First-principles data

Calculations on Bi$_2$LaLi$_3$ in P-3m1 with hybrid DFT (HSE06) yield a lowest Γ-point phonon frequency excluding acoustic modes (imaginary reported as negative) of 63.82 cm⁻¹.
Calculations on Zr3WSSe7 in Pm with GFN1-xTB (tight binding) (remark: doubtful: it relaxed to a cell whose proportions differ from the given one's by over 8%) yield a lowest Γ-point phonon frequency excluding acoustic modes (imaginary reported as negative) of 10.36 cm⁻¹.
Calculations on SnIn$_2$CaO$_6$ in R3 ((10-10)-plane biaxial strain: +1.5%) with DFT (r2SCAN) yield a lowest Γ-point phonon frequency excluding acoustic modes (imaginary reported as negative) of 131.8 cm⁻¹, a direction-averaged optical dielectric constant of 4.090 and a static refractive index n(0) averaged over directions of 2.022.
With DFT (PBEsol), we obtain for ScZrY$_2$P$_2$ in Immm ((001)-plane biaxial strain: -1.6%) a lowest Γ-point phonon frequency excluding acoustic modes (imaginary reported as negative) of 125.5 cm⁻¹.
Calculations on InGa4AlSb6 in P3m1 (-1.5% uniaxial strain along [11-20]) with DFT (PBEsol) yield a lowest Γ-point phonon frequency excluding acoustic modes (imaginary reported as negative) of 26.04 cm⁻¹.
Calculations on Cd$_5$MgTe$_6$ in C222 with hybrid DFT (HSE06) yield a lowest Γ-point phonon frequency excluding acoustic modes (imaginary reported as negative) of 37.75 cm⁻¹.
With DFT (r2SCAN), we obtain for AlGa$_5$P$_2$As$_4$ in R3 (+2.4% strain applied along the [1-100] axis) a lowest Γ-point phonon frequency excluding acoustic modes (imaginary reported as negative) of 67.95 cm⁻¹.
With DFT (r2SCAN), we obtain for GaIn$_3$Sb$_2$As$_6$ in P3m1 a lowest Γ-point phonon frequency excluding acoustic modes (imaginary reported as negative) of 31.76 cm⁻¹.
Calculations on AgCsBr$_2$ in R-3m with DFT (r2SCAN) yield a lowest Γ-point phonon frequency excluding acoustic modes (imaginary reported as negative) of 45.91 cm⁻¹, a direction-averaged optical dielectric constant of 3.456, a static refractive index n(0) averaged over directions of 1.859 and a n$_e$ − n$_o$ of -0.055.
With DFT (PBEsol), we obtain for gamma-germanium nitride (-1% strain applied along the [001] axis) a lowest Γ-point phonon frequency excluding acoustic modes (imaginary reported as negative) of 145.0 cm⁻¹.
With DFT (r2SCAN), we obtain for CaZn7O8 in P3m1 (+2.25% biaxial strain in the (10-10) plane) a lowest Γ-point phonon frequency excluding acoustic modes (imaginary reported as negative) of 83.88 cm⁻¹, a direction-averaged optical dielectric constant of 4.196 and a static refractive index n(0) averaged over directions of 2.048.
With DFT (PBEsol), we obtain for GaIr$_2$Zr in I4/mmm a lowest Γ-point phonon frequency excluding acoustic modes (imaginary reported as negative) of 123.0 cm⁻¹, a phonon resistivity ρ$_{ph}$ perpendicular to c at T = 300 K of 36.95 μΩ cm, a phonon resistivity ρ$_{ph}$ parallel to c at T = 300 K of 4.136 μΩ cm, an electron-phonon coupling strength λ of 0.237 and an electron mean free path λ (300 K) of 14.46 nm.
Calculations on Cu$_2$ZrGe in P6$_3$/mmc with MACE-MPA-0 (machine-learned potential) yield a lowest Γ-point phonon frequency excluding acoustic modes (imaginary reported as negative) of 86.59 cm⁻¹.
With hybrid DFT (HSE06), we obtain for AgInSn2 in P4/mmm a lowest Γ-point phonon frequency excluding acoustic modes (imaginary reported as negative) of 32.12 cm⁻¹.
With DFT (PBEsol), we obtain for Ni2CuSn in I-4m2 a lowest Γ-point phonon frequency excluding acoustic modes (imaginary reported as negative) of 135.4 cm⁻¹, a phonon resistivity ρ$_{ph}$ perpendicular to c at T = 300 K of 8.646 μΩ cm, a phonon resistivity ρ$_{ph}$ parallel to c at T = 300 K of 9.357 μΩ cm, an electron-phonon coupling strength λ of 0.262 and an electron mean free path λ (300 K) of 8.839 nm.
Calculations on In2AlGaS6 in P1 (on the lattice of In2AlGaSe6) with DFT (r2SCAN) yield a lowest Γ-point phonon frequency excluding acoustic modes (imaginary reported as negative) of 55.40 cm⁻¹, a direction-averaged optical dielectric constant of 4.931 and a static refractive index n(0) averaged over directions of 2.221.